At the HSE06+D3 level, triclinic CaMgP$_{2}$Te$_{3}$Se$_{3}$ in P1, triclinic shows a calculated minimum direct band gap of 2.290 eV.